Computed values

PBEsol run on Ge2MoW, film with its surfaces parallel to the (10-10) planes, ≈8 Å thick, Ge → Si substitution at the outermost Ge sites finished: density of states within about 0.2 eV of the Fermi level = 0.709 states/eV per atom
SevenNet-l3i5 (machine-learned potential) run on trigonal Al3Ga2InN6 (P3m1), substitutional tin on the gallium site (site 2 of 2), substitution level 1/6 finished: substitution energy = 2.15 eV
vdW-DF run on (100) monoclinic CoIrSi2 surface (P21), 9.1 Å thick (remark: doubtful: it includes the strain energy of another functional's geometry) finished: surface energy = 1.92 J/m2
PBE run on In3PAs2 (Imm2), (100) surface, 8.5 Å film (remark: doubtful: it includes the strain energy of another functional's geometry) finished: surface energy = 0.48 J/m2
PBEsol+D3 run on (110) rock-salt magnesium selenide surface, 3.9 Å thick finished: electron affinity = 3.58 eV
RPBE run on (10-10) D019 Co3Mo surface, 4.4 Å thick finished: calculated band gap = 0.00 eV
PBE run on rhombohedral silver chromium disulfide (AgCrS2) (R3m), (11-20) slab, 3.5 Å thick finished: mean distance to the nearest neighbour = 2.325 Å, distance between the film's outermost nuclei = 2.157 Å, shortest distance between two atoms = 2.263 Å
SCAN run on (110) rock-salt yttrium(III) nitride surface (Fm-3m), 6.9 Å thick finished: calculated band gap = 1.22 eV [measured: bulk YN (Fm-3m): band gap = 1.5 eV]
SevenNet-0 (machine-learned potential) run on (110) double perovskite barium yttrium niobate surface, 9.0 Å thick finished: surface energy = 1.13 J/m2
PBE+D3(BJ) run on trigonal S2Se2TiZr (P3m1), substitutional arsenic on the sulfur site (next to 3 Ti), substitution level 1/8 (remark: doubtful) finished: substitution energy = 2.00 eV
HSE06 run on (100) tetragonal Mg2N4SiSn surface (I-4), 4.7 Å thick finished: electron affinity = 3.14 eV
PBEsol run on triclinic Co3NiSi8 (P-1), substitutional aluminum on the silicon site (next to 2 Co and 2 Ni), substitution level 1/24 finished: density of states within about 0.4 eV of the Fermi level = 0.293 states/eV per atom